Computed values

compound  space group  system  theory  remark  result
4H-SiC  P63mc  Be on Si's site next to interstitial F, 4H polytype, charge 0, spin 1/2, on the hexagonal site of Si, about Cs symmetry, nucleus: Be with 1 F at 1.52 Å and 2 C at 1.71 Å, part of the defect, 2.46 Å from the atom with the most spin  HSE06  -  smallest in absolute value of the three ⁹Be principal hyperfine couplings -0.54 MHz; principal hyperfine value of Be-9, middle in magnitude 2.70 MHz; principal hyperfine value of Be-9, largest in magnitude 2.99 MHz
V_O near the amorphous-Al<sub>2</sub>O<sub>3</sub>/ZnO(11-20) interface  -  distance to interface 2 = 3.5 Å, in a-Al<sub>2</sub>O<sub>3</sub>, Al coordination number 3  TASK  one site in one model; a nearby site is lower; a lower state of another sort isn't counted; not converged with the cell's size; a lower structure may be missing; the same calculation in HSE06 missed its lab check  effective correlation energy U (negative for negative-U behavior), charge state +1 0.49 eV
fluorinated wurtzite-phase ZnO(10-10) carrying 11.9 F/nm²  -  surface O atom (bonded to Mo of the adsorbate; 1.0 Å above the adsorbate-free surface's top heavy atom) beside reacted MoF6 (split into F5MoO (with O from the slab, on Zn) and F (on Zn)), adsorbed at an areal density of 0.75/nm²  r2SCAN+rVV10  the surface is metastable, as it has a lower form; other products may be lower  substrate–adsorbate bond distance d(O–Mo) 1.66 Å
(2×1)-reconstructed Si(100) surface with each dimer capped by one NH<sub>2</sub> and one H and all NH<sub>2</sub> on the same side of the row  -  band of the bend of SiH bonded to three Si (4 modes per cell) at the reacting site before the step N-H* + MoO2Cl2 → N-MoO2Cl* + HCl, cell covering 1.2 square nanometres  r2SCAN+rVV10  not checked against measurements  IR band intensity per simulation cell (electric field along the surface normal) 0.6 km/mol
CH<sub>3</sub>C(C)NC(CH<sub>2</sub>)NC(CH<sub>2</sub>)CH<sub>2</sub> adsorbed on Al/Cu-terminated η2-CuAl(001) (axes b < c < a)  -  -  RPBE//rev-vdW-DF2  the same calculation in rev-vdW-DF2 missed its lab check  formation energy referenced to gas-phase CH<sub>4</sub>, NH<sub>3</sub> and H<sub>2</sub> 11.86 eV
BP (F-43m) with S on 6.25% of the P sites (2.7×10²¹ cm⁻³)  -  periodic array of neutral dopants, at the undoped r2SCAN lattice, no spin-orbit coupling  LAK on r2SCAN geometries  the same calculation in HSE06 missed its lab check  E<sub>F</sub> relative to the VB edge 2.209 eV; optical effective mass of electrons m*<sub>opt</sub> 0.465 mₑ; unscreened plasma energy ħω_p 2.82 eV
I atom transfer from adsorbed SiFI3 to the Si-terminated Mo5Si3(110) surface, leaving SiFI2*  -  -  harmonic transition-state theory on rev-vdW-DF2  this method missed its lab check on barriers  log10(k<sub>1</sub>/s⁻¹), forward step, T = 200 °C 10.8; log10(k<sub>1</sub>/s⁻¹), forward step, T = 300 °C 11.1; log10(k<sub>1</sub>/s⁻¹), forward step, T = 400 °C 11.3; log10(k<sub>rev</sub>/s⁻¹) at 300 °C, per site at unit coverages -7.2; reactive sticking coefficient at 300 °C (log10) -0.1
an O vacancy near the interface of amorphous HfO2 on amorphous InGaZn4O7  -  1.8 Å into the amorphous InGaZn4O7 from interface 1  HSE06  one site in one model; one charge is only metastable; the glass itself may hold the carrier; a lower structure may be missing; this method missed its lab check  +2/0 trap level above the valence band edge of amorphous InGaZn<sub>4</sub>O<sub>7</sub> 3.08 eV
zinc-blende indium monophosphide  -  pair made of an interstitial H atom and a B substitutional on In, charge 0, spin 1/2, about C3v symmetry, nucleus: In with 4 P at 2.55 to 2.58 Å, 6.67 Å from the atom with the most spin, mean of 3 alike  DD-PBE0 on HSE06 geometries  this charge is never the stable one; the isotropic part lacks core polarization  Fermi contact hyperfine parameter a of ¹¹⁵In 69.6 MHz; anisotropic ¹¹⁵In hyperfine interaction constant b (A∥ = a + 2b) 3.96 MHz
amorphous In-Zn oxide (In:Zn = 1:1)  -  O atom (bonded to 2 In and 2 Zn; 3.10 Å from the defect) at an O vacancy holding one H (charge +1; as H on metal; the missing O was bonded to 2 In and 2 Zn; nearest metals Zn at 1.9 Å, In at 2.1 Å, In at 2.2 Å, Zn at 2.3 Å and Zn at 3.0 Å)  LAK on r2SCAN geometries  such values missed their lab check; a learned potential made the glass  nuclear quadrupole coupling constant C_Q of ¹⁷O 1.69 MHz
β-Si3N4(0001) with 6.0 NH2 and 6.0 NH per nm²  -  band of the Si-N stretch of NH2 bonded to Si (mixed with the motion of the slab's own bonds; 6 modes per cell) at the reacting site before the step N-MoF5* + N2H4 → N-MoF4(NHNH2)* + HF (earlier: MoF6 binds at N-H and loses F as HF; one surface proton had also moved), 1.5 nm² cell  rev-vdW-DF2  not checked against measurements; less sure, as it couples to atoms that were held  IR band intensity per simulation cell (electric field along the surface normal) 70 km/mol
bixbyite diindium trioxide  -  pair made of a N substitutional on O and a Hf substitutional on In, charge 0, on the In site with 6 O at 2.13 to 2.23 Å, atom: Hf with 1 N at 2.07 Å and 5 O at 2.07 to 2.21 Å, part of the defect  r2SCAN ΔSCF  such values missed their lab check, which had only other elements; the frozen core may make Hf's shifts 10 to 20% too large  Hf 4f core-level binding energy shift relative to substitutional Hf on the In site in charge state +1 -0.84 eV; initial-state component of the Hf 4f XPS chemical shift, referenced to hafnium substituting for indium in the +1 charge state -0.70 eV; final-state contribution to the Hf 4f core-level shift relative to Hf on the In site in charge state +1 -0.14 eV